DFT results

| Compound | Space group | Theory | Magnetic moment [μ_B/atom] |
|---|---|---|---|
| Bi25MnO40 | C2 | r2SCAN+U | 0.0 |
| EuHfSi2O7 | C2 | r²SCAN | 0.6 |
| MgCoZn | Imma | r²SCAN | 0.0 |
| Co8NiSi4B2 | I-42m | r²SCAN | 0.5 |
| Na2AmAtO6 | R-3 | r²SCAN | 0.0 |
| Na2FeRhO4 | P2/m | r2SCAN+U | 0.0 |
| PbPaUS6 | P-31c | r2SCAN+rVV10 | 0.0 |
| CrRh2Pt3 | Fddd | r²SCAN | 0.0 |
| ZrMo2Fe9 | R-3m | r²SCAN | 1.7 |
| AgNb14O36 | Immm | r²SCAN | 0.0 |
| Eu2CrO3 | Immm | r2SCAN+U | 0.0 |
| Ba2Ca6Pt | Fm-3m | r²SCAN | 0.1 |
| TiCuIn | P63/mmc | r²SCAN | 0.0 |
| La2YP2 | P4/mbm | r2SCAN+rVV10 | 0.1 |
| CoGa2F9 | C2/m | r2SCAN+U | 0.0 |
| CoFeTa4O12 | Cmmm | r2SCAN+U | 0.0 |